DFT results

MoN [P6<sub>3</sub>/mmc, no. 194]; DFT-LDA; density of states within about 0.4 eV of the Fermi level: 0.390 states/eV per atom
Sr2ZnBi2 [Ibam], La substituting for Sr, 12.5% La; vdW-DF; density of states within about 0.4 eV of the Fermi level: 0.196 states/eV per atom
FeCo<sub>5</sub> [P-6m2, no. 187]; DFT-LDA; density of states within about 0.4 eV of the Fermi level: 1.071 states/eV per atom; spin polarisation near the Fermi level: -41.42 %; largest spin moment on one atom: 2.345 μB
ThB2C [R-3m], O substituting for B, 1 in 12; r2SCAN meta-GGA; density of states within about 0.4 eV of the Fermi level: 0.265 states/eV per atom
ZrMoN2 [P3m1], under -0.5% of biaxial strain in the (0001) plane (on the ordered crystal's own axes); DFT (PBEsol); density of states within about 0.4 eV of the Fermi level: 0.488 states/eV per atom
Hf2ZrSe4Te2 [C2/m]; PBE+D3(BJ); density of states within about 0.4 eV of the Fermi level: 0.214 states/eV per atom
ordered Hf<sub>0.2</sub>Zr<sub>0.8</sub>N [C2/m, no. 12], C<sub>N</sub> center (site 2 of 3), site fraction 1/15; MS2; density of states within about 0.4 eV of the Fermi level: 0.301 states/eV per atom
A15 Nb3Pt [Pm-3n], Zr substituting for Nb, 1 in 24; DFT (PBEsol); density of states within about 0.4 eV of the Fermi level: 1.008 states/eV per atom
rock salt YAs [Fm-3m, no. 225]; DFT-LDA; density of states within about 0.4 eV of the Fermi level: 0.118 states/eV per atom
TiVO<sub>4</sub> [Cmmm, no. 65]; r2SCAN meta-GGA; density of states within about 0.4 eV of the Fermi level: 0.373 states/eV per atom; spin polarisation near the Fermi level: 99.63 %; largest spin moment on one atom: 1.041 μB
TaW [P2/m], Nb substituting for Ta (next to 2 Ta and 6 W), 1 in 16; DFT (PBEsol); density of states within about 0.4 eV of the Fermi level: 0.725 states/eV per atom
zeta-Nb<sub>4</sub>C<sub>3</sub>, neutral N<sub>i</sub> center, 28-site supercell; r2SCAN meta-GGA; density of states within about 0.4 eV of the Fermi level: 0.317 states/eV per atom
FeIrAl<sub>2</sub> [Fm-3m, no. 225], Zn<sub>Al</sub> center, 25% Zn substitution; DFT (PBEsol); density of states within about 0.4 eV of the Fermi level: 0.796 states/eV per atom; spin polarisation near the Fermi level: -61.96 %; net spin moment of the cell: 1.737 μB; largest spin moment on one atom: 0.871 μB
anti-NiAs-type RhB, neutral V<sub>Rh</sub> center, 32-site supercell; DFT (PBEsol); density of states within about 0.4 eV of the Fermi level: 0.181 states/eV per atom
Mo<sub>9</sub>B<sub>5</sub>P [Cmmm, no. 65], two solute atoms near each other; r2SCAN meta-GGA; density of states within about 0.4 eV of the Fermi level: 0.538 states/eV per atom; interaction energy of the pair (negative for attraction): -0.022 eV
Ru<sub>2</sub>B<sub>3</sub> [P6<sub>3</sub>/mmc, no. 194]; DFT (PBE); density of states within about 0.4 eV of the Fermi level: 0.227 states/eV per atom
Cr<sub>2</sub>Se<sub>3</sub> [R-3, no. 148], neutral V<sub>Cr</sub> center (site 3 of 3), 30-site supercell; DFT (PBEsol); density of states within about 0.4 eV of the Fermi level: 0.447 states/eV per atom; spin polarisation near the Fermi level: -2.29 %; net spin moment of the cell: 1.057 μB; largest spin moment on one atom: 2.665 μB
Si<sub>4</sub>GeC<sub>3</sub> [P-43m, no. 215], Al<sub>Si</sub> center, 25% Al substitution; PW91 (remark: doubtful: the average over energy may be far from the value at the Fermi level itself, and can even change the other way); density of states within about 0.4 eV of the Fermi level: 0.229 states/eV per atom
V2B3 [Cmcm], C substituting for B (site 3 of 3), 8.33% C; DFT (PBEsol); density of states within about 0.4 eV of the Fermi level: 0.432 states/eV per atom
Sc<sub>3</sub>InAl<sub>2</sub>Sb<sub>6</sub> [P4mm, no. 99]; DFT (PBEsol); density of states within about 0.4 eV of the Fermi level: 0.439 states/eV per atom
Ti<sub>2</sub>TaCo<sub>6</sub>Al<sub>3</sub> [Pmm2, no. 25]; DFT (PBEsol); density of states within about 0.4 eV of the Fermi level: 0.742 states/eV per atom; spin polarisation near the Fermi level: -0.57 %; largest spin moment on one atom: 0.263 μB
Ti2HfCN2 [P-3m1]; DFT (PBE); density of states within about 0.4 eV of the Fermi level: 0.315 states/eV per atom
pyrite-type CuS<sub>2</sub>; r2SCAN meta-GGA; density of states within about 0.4 eV of the Fermi level: 0.472 states/eV per atom
SnPtSe4 [P2/m]; r2SCAN+rVV10; density of states within about 0.4 eV of the Fermi level: 0.058 states/eV per atom
Cr<sub>3</sub>Co<sub>3</sub>Ir<sub>2</sub> [P-6m2, no. 187]; DFT-LDA (remark: doubtful: the average over energy may be far from the value at the Fermi level itself, and can even change the other way); density of states within about 0.4 eV of the Fermi level: 1.101 states/eV per atom
FeAu<sub>7</sub> [I4/mmm, no. 139], Cu<sub>Fe</sub> center, site fraction 1/4; DFT (PBEsol); density of states within about 0.4 eV of the Fermi level: 0.601 states/eV per atom; spin polarisation near the Fermi level: -19.78 %; net spin moment of the cell: 3.088 μB; largest spin moment on one atom: 3.128 μB
MnFe<sub>2</sub>Co [P2/m, no. 10], Ni<sub>Fe</sub> center, 6.25% Ni substitution; DFT (PBE); density of states within about 0.4 eV of the Fermi level: 1.215 states/eV per atom; spin polarisation near the Fermi level: 15.96 %; net spin moment of the cell: 64.05 μB; largest spin moment on one atom: 2.441 μB
Ta<sub>3</sub>W<sub>3</sub>N<sub>4</sub> [P4mm, no. 99]; SCAN; density of states within about 0.4 eV of the Fermi level: 0.271 states/eV per atom
InBP<sub>2</sub> [R3m, no. 160]; AM05; density of states within about 0.4 eV of the Fermi level: 0.088 states/eV per atom
VTaSe4 [P-6m2], neutral Ta vacancy, 24-atom cell; PBE+D3(BJ); density of states within about 0.4 eV of the Fermi level: 0.521 states/eV per atom; spin polarisation near the Fermi level: -14.41 %; net spin moment of the cell: 3.314 μB; largest spin moment on one atom: 0.825 μB
Hf3Ti5Si8 [Pm]; DFT (PBEsol); density of states within about 0.4 eV of the Fermi level: 0.365 states/eV per atom
Ca<sub>2</sub>Mg<sub>3</sub>Si [R-3m, no. 166]; revPBE; density of states within about 0.4 eV of the Fermi level: 0.619 states/eV per atom